r²SCAN+rVV10//rev-vdW-DF2 run on decomposition of SiH₃CH₃* to CH₃* + SiH₃* on the (100) face of CoSi terminated by both cobalt and silicon and carrying 20.5 Co adatoms per square nanometer, A = 1.17 nm² (remark: the same calculation in rev-vdW-DF2 missed its lab check on clean surfaces' barriers; the energy of spin polarization is rev-vdW-DF2's; a pose with a barely broken bond is lower; an adsorbed state may be short-lived; it may split as it lands; the path may rise further; only an estimate, as no saddle converged; the slab's lower magnetic state isn't used; further bonds break past the saddle) finished: forward activation barrier from the adsorbed reactant = 0.20 eV
RPBE//rev-vdW-DF2 run on reaction MoO2(acac)2* → MoO2(acac)* + acac* on Mo(110) precovered with 4.6 O per nm², 1.75 nm² cell, acac: acetylacetonate (remark: DFT didn't follow the whole path; further bonds break past the saddle) finished: forward activation barrier from the adsorbed reactant = 0.79 eV, apparent activation energy relative to the gas-phase reactant = -1.22 eV, ΔΔE_TS (covered − clean, each vs. gas phase) = 1.29 eV
r²SCAN+rVV10//rev-vdW-DF2 run on reaction Rh(CH2CHCHCH2)(Cp)* → Rh(CH2CHCHCH)(Cp)* + H* on Rh(111) precovered with 1.9 (Cp) per nm², A = 1.57 nm² (remark: the same calculation in rev-vdW-DF2 missed its lab check on clean surfaces' barriers; an adsorbate's ring lies on the surface, and has nearly left its metal; an adsorbed state may be short-lived; the slab's lower magnetic state isn't used) finished: forward activation barrier from the adsorbed reactant = 0.52 eV
RPBE//rev-vdW-DF2 run on Ru(acac)3* → Ru(CH₃C(O)CHC(CH₂)O)(acac)2* + H* step on ruthenium (10-15) bearing 5.9 adsorbed O atoms per nm², 1.69 nm² cell, acac: acetylacetonate (remark: the layer rearranges into a higher form than its reference, and a lower one may exist; the search may have missed a lower arrangement of the layer; the reactant is unbound in this method, so this means little) finished: forward activation barrier from the adsorbed reactant = 0.70 eV